{"compound": "Cu", "space_group": "Fm-3m, cubic", "system": "Li substituting for Cu at an intrinsic stacking fault (ISF) on (111)", "method": "PBEsol on r2SCAN geometries", "remark": "not checked against measurements", "segregation energy (on the site nearest the fault plane, negative if bound) [eV]": -0.019}
{"compound": "Pt", "space_group": "Fm-3m, cubic", "system": "Hf substituting for Pt at an intrinsic stacking fault (ISF) on (111)", "method": "r2SCAN", "remark": "not checked against measurements", "segregation energy (on the site nearest the fault plane, negative if bound) [eV]": -0.123, "segregation energy (on the lowest site near the fault, negative if bound) [eV]": -0.130}